Calculated properties

| Crystal | Space group | Case | Theory | Remark | E_form [eV per atom] |
|---|---|---|---|---|---|
| Pb6SSe3Te2 | Pm | - | PBE | doubtful: it includes the strain energy of another functional's geometry | -0.48 |
| Zr3GeO8 | Pmmm | - | PBEsol | - | -2.88 |
| LaLiOS | P4/nmm | - | LDA | - | -2.69 |
| Fe3CoB4 | C2221 | - | PBE | doubtful: it includes the strain energy of another functional's geometry | -0.34 |
| KYTi2O6 | Amm2 | - | RPBE | doubtful: it includes the strain energy of another functional's geometry | -2.80 |
| CdZnO2 | Cm | - | MACE-MPA-0 (machine-learned potential) | - | -1.33 |
| TaSiCSn | P3m1 | - | MACE-MPA-0 (machine-learned potential) | - | 0.47 |
| Cu2SnBi | P-6m2 | - | r2SCAN | - | 0.08 |
| B3P2As | Imm2 | - | SCAN | doubtful: it includes the strain energy of another functional's geometry | -0.36 |
| YScInN3 | Imm2 | - | PBE | - | -1.04 |
| GeSi2C3 | P63mc | - | PBEsol | doubtful: it includes the strain energy of another functional's geometry | -0.03 |
| Ga5Al3As8 | P3m1 | P3m1 order with 12% unlike pairs | PET-MAD-S 1.6 (machine-learned potential) | - | -0.50 |